missing O atom near the interface of Al₂O₃ with 4H-SiC(0001), 3.4 Å into the amorphous Al2O3 from interface 1, the Si face, (0001), of 4H-SiC against Al2O3, total charge +1, reaction: H in the O vacancy → the vacancy + H on a nearby anion by DFT-r2SCAN (remark: one path at one site in one model; may include a change elsewhere in the stack; more than one step, with one saddle converged; the products have a lower arrangement; not checked against measurements) → reverse barrier 1.23 eV
reaction Sc(Me-amd)3(g) + 3 AlH3(N(CH3)3)(g) → Al3Sc(s) + 3 N(CH3)3(g) + 3 CH3CHNCH3(g) + 3 HCN(g) + 6 H2(g), Me-amd: N,N'-dimethylacetamidinate by rev-vdW-DF2 (remark: this method missed its lab check, putting depositions too far uphill) → reaction free energy with each gas at 1 bar (200 °C) 0.15 eV
the reaction Co(tmeda)Cl2* → CoCl2* + tmeda* on Si-terminated CoSi2(111) precovered with 6.1 I per nm², 1.49 nm² cell, tmeda: tetramethylethylenediamine by optB88-vdW//rev-vdW-DF2 (remark: the same calculation in rev-vdW-DF2 missed its lab check on clean surfaces' barriers; the layer rearranges into a higher form than its reference, and a lower one may exist; the search may have missed a lower arrangement of the layer; getting through the layer probably has a higher barrier) → energy of the transition state relative to the gas-phase reactant 0.02 eV
sapphire (Al₂O₃), Zr–Cl complex (Zr_Al–Cl_O), charge +1, spin 1/2, about C1 symmetry, nucleus: Al with 6 O at 1.80 to 1.99 Å, 3.18 Å from the atom with the most spin by r2SCAN on HSE06 geometries → quadrupole coupling eQVzz/h of ²⁷Al -4.05 MHz, net spin on the atom (in its Voronoi cell) 0.005 electrons
gas-phase dissociative electron attachment e⁻ + CrO2(NEtMe)2 → CrO(NEtMe)2 + O⁻ by ωB97M-V//ωB97X-D3(BJ) (remark: not checked against measurements; the double hybrid and the other functionals disagree) → thermochemical threshold energy at 0 K 3.07 eV
RuSi (Pm3̄m, No. 221), vacancy-mediated migration of Ag, Ru sublattice, paired with V_Ru, rich limits at the elemental references or the onset of spontaneous vacancy formation, other compounds not considered by RPBE on r2SCAN geometries (remark: the same calculation in r2SCAN missed its lab check; may not be converged with the cell's size; an upper bound; diffusion in real samples may be far faster) → activation energy of diffusion with equilibrium vacancies (Ru-rich) 4.19 eV, activation energy of diffusion with equilibrium vacancies (Si-rich) 3.72 eV
N2H4 adsorbed on GaN(0001), with OH on three in four of the top Ga atoms and H2O on the rest, coverage 0.95 per nm², reacted: N2H5 (with H from the surface, unbound) by r2SCAN+rVV10 (remark: not checked against measurements; the slab has an unscreened polarization field; the surface is metastable, as it has a lower form; other products may be lower) → reactive adsorption energy from the gas (negative if exothermic) -1.09 eV
InGaZnO₄ in the amorphous state, In atom (neighbours O at 2.11, 2.15, 2.18, 2.26, 2.27 and 2.51 Å; nearest metal In at 3.16 Å; 5.72 Å from the defect) at an O vacancy holding one H (charge 0; as H on metal; the missing O was bonded to 1 Ga and 2 Zn; nearest metals Zn at 1.8 Å, Ga at 1.9 Å, Zn at 2.0 Å, Zn at 2.7 Å and Zn at 3.3 Å) by HSE06 on r2SCAN geometries (remark: a learned potential made the glass; it may ionize in a larger cell; this form is never the stable one in HSE06) → net s spin on the atom (in its PAW sphere) 0.001 electrons, net p spin on the atom (in its PAW sphere) 0.000 electrons, net d spin on the atom (in its PAW sphere) 0.000 electrons
ZrSiO₄ (I4₁/amd, No. 141), P–F complex (P_Si–F_O), charge +1, spin 1/2, about Cs symmetry, nucleus: Si with 4 O at 1.63 to 1.65 Å, 2.72 Å from the atom with the most spin by DFT-HSE06 (remark: this charge is never the stable one; the isotropic part lacks core polarization) → principal ²⁹Si hyperfine value (smallest in size) 14.4 MHz, principal ²⁹Si hyperfine value (middle in size) 17.3 MHz, principal ²⁹Si hyperfine value (largest in size) 17.5 MHz
amorphous Ga-Zn-O with Ga:Zn = 5:1, Ga atom (bonded to 4 O; 2.21 Å from the defect) at an O vacancy with one H 2.0 Å away (charge -1; as H on metal; the missing O was bonded to 3 Ga; the metals nearest to the vacant site are Ga at 1.2 Å, Ga at 1.5 Å, Ga at 2.9 Å, Ga at 3.3 Å and Ga at 3.5 Å) by DFT-r2SCAN (remark: not checked against measurements; a learned potential made the glass; metals trap two of the electrons; includes a lasting rearrangement of the glass; without the cell's charged background, about 0.2 eV higher per unit of positive charge; with the core hole its sign may differ) → initial-state Ga 1s binding-energy shift (relative to its element's mean in the defect-free film) 0.35 eV, initial-state Ga 1s binding-energy shift (relative to the same atom without the defect) 0.64 eV
amorphous In-Zn-O with In:Zn = 1:1, O atom (bonded to 3 In; 3.54 Å from the defect) at an O vacancy with one H 2.0 Å away (charge -1; as H on metal; the missing O was bonded to 3 In and 1 Zn; the metals nearest to the vacant site are Zn at 1.5 Å, In at 2.0 Å, In at 2.3 Å, In at 2.8 Å and In at 3.0 Å) by LAK on r2SCAN geometries (remark: such values missed their lab check; a learned potential made the glass; it may ionize in a larger cell; metals trap two of the electrons, and in HSE06 such forms are almost never as stable as charge +1) → quadrupole coupling C_Q of ¹⁷O 4.21 MHz
reaction Mo(acac)3* → Mo(CH₃C(O)CC(CH₃)O)(acac)2* + H* on Mo(110) precovered with 11.4 Si per nm², 1.75 nm² cell, acac: acetylacetonate by harmonic transition-state theory on rev-vdW-DF2 (remark: this method missed its lab check on clean surfaces' barriers; may be too fast, as any rise to the separated fragments isn't counted) → log10 of the forward rate constant in s⁻¹ (200 °C) 6.5, log10 of the forward rate constant in s⁻¹ (300 °C) 7.7, log10 of the forward rate constant in s⁻¹ (400 °C) 8.6, log10 of the reaction probability per collision from the gas (300 °C) -0.2
TiN(100) with each replaced N exchanged for 3 F, 2.8 per nm², starting from the bare surface, recoil ejection of Ti from the surface, θ = 0° kick along the outward normal to Ti, anchored by 1 Ti-N and 4 Ti-F bonds, 0.20 Å below the highest atom, 0.71 nm² cell, 0 K by DFT-r2SCAN → length of its Ti-N bond to the surface (before the kick) 1.95 Å, mean length of its Ti-F bonds to the surface (before the kick) 1.97 Å, Bader charge of the kicked Ti (before the kick) 1.92 e, mean Bader charge of the F bonded to it (before the kick) -0.74 e, mean Bader charge of the N bonded to it (before the kick) -1.82 e
reaction Zr(cyclo[CCHCHCHCH])Cl3* → ZrCl3* + cyclo[CCHCHCHCH]* on Al-terminated D023-ZrAl3(110) by rev-vdW-DF2 → Zr-C distance in the transition state (breaking bond) 4.09 Å, magnitude of the transition state's imaginary frequency (rigid slab) 33 cm-1, zero-point correction to the forward barrier -0.05 eV
CdTe, substitutional Gd impurity at the Cd site by r2SCAN+rVV10 with HSE06 band edges + a hydrogenic model with r2SCAN's band mass (remark: spin-orbit coupling matters here, and is left out; this method missed its lab check; 4f levels left out) → transition level above valence band (+1/0) 1.56 eV, transition level below conduction band (+1/0) 0.01 eV
second transition state in the aqueous cleavage of the Si-O bond of Si(OH)F2-OSi(OH)3 (a cluster model of SiO2) by HO2⁻ (keeping its O-O bond), 3 further explicit waters, etchant at 1 mol/L, associative path; at this point: Si-O forms by B3LYP-D4/C-PCM → Si-O distance (bond to the leaving group) 1.726 Å, magnitude of the imaginary frequency 71 cm-1, Si-O distance (forming bond) 2.254 Å, angle between the forming bond and the bond to the leaving group 85 degrees